DFT results

hexagonal CrNiP₂ (chromium nickel phosphide) (#194) by r²SCAN → cell volume per atom 12.5 Å³ per atom
Rb2CaHfO4 (P2/c), (10-1) surface by r2SCAN+rVV10 → ionization energy (IE) calculated with a semilocal XC functional 3.95 eV, electron affinity at the semilocal level -0.22 eV
MoO(SO4) (P4/n) by r²SCAN → net spin moment 0.00 μ_B/atom
hexagonal Pt₄Sn₅ intermetallic (#194) by r²SCAN → mass density 12.04 g/cc, ΔE vs. competing phases 16 meV atom⁻¹, energy of cohesion 4.87 eV/atom, total DOS at the Fermi energy 0.31 per eV per atom
Ca4Cu3Ga (Pmc21) by r²SCAN → cell volume per atom 24.4 Å³ per atom
tetragonal zirconium germanate (ZrGeO₄) (#88) by r²SCAN → calculated smallest direct band-gap energy E_g,dir 4.73 eV
LaCoGe (P4/nmm) by r²SCAN → site magnetic moment (max.) 1.48 μ_B, magnetization 0.00 T, magnitude of the spin polarisation P at the Fermi energy 0.00 %, magnetic energy difference ΔE = E_other − E_FM (lowest-energy other order) -38 meV per magnetic atom
orthorhombic NdNiGe (neodymium nickel germanide) (#62) by r²SCAN (remark: 4f moments left out) → net spin moment 0.00 μ_B/atom
monoclinic Mo₂SiSe₄S₂ (#14) by r²SCAN → bulk modulus B_0 22 GPa
Sr6PbGeO2 (R32), (10-14) surface by r²SCAN (remark: on (10−14), N next to Sr, H to O and Sr) → dissociation barrier of adsorbed NH₃ (r2SCAN) 0.11 eV, r2SCAN TS energy for NH₃ dissociation relative to the gas-phase molecule and clean surface -0.57 eV
LiSc3Sb2Te2 (R-3m) by r²SCAN → net spin moment 0.00 μ_B/atom
orthorhombic Ti₂TcAl intermetallic (#51), (001) facet by r²SCAN → γ_surf 1.88 J/m2
tetragonal Nb₃VO₁₀ (niobium vanadium oxide) (#81) by r²SCAN → net spin moment 0.00 μ_B/atom
trigonal Mo₆Mg₂GdLiO₁₆ (#156) by r2SCAN+U → shear modulus 46 GPa, modulus of elasticity 123 GPa
orthorhombic GaCrMo₂O₈ (gallium chromium molybdenum oxide) (#35) by r2SCAN+U → mass density 5.76 g/cc, ΔE vs. competing phases 11 meV atom⁻¹
rhombohedral zinc zirconate (ZnZrO₃) (#161) by r²SCAN → bulk modulus B_0 174 GPa
monoclinic ThHfO₄ (thorium hafnium oxide) (#15) by r²SCAN → bulk modulus B_0 178 GPa
Mg3BeTe4 (I-42m) by r²SCAN → cell volume per atom 30.7 Å³ per atom
Pt5Zn2 (Ibam) by r²SCAN → net spin moment 0.00 μ_B/atom
KSrVO4 (Pnma) by r²SCAN → net spin moment 0.00 μ_B/atom
monoclinic Cs₂PdTe₂ (cesium palladium telluride) (#12) by HSEsol → net spin moment 0.00 μ_B/atom
trigonal FeNi₈Cu₆ intermetallic (#164) by r²SCAN → calculated energy band gap 0.00 eV
monoclinic Na₃Ba₂Th₃F₁₈ (sodium barium thorium fluoride) (#8) by r2SCAN+rVV10 → formation energy per atom -4.05 eV/atom
Mg11Mo12O48 (P-1) by r2SCAN+U → shear modulus 34 GPa, modulus of elasticity 84 GPa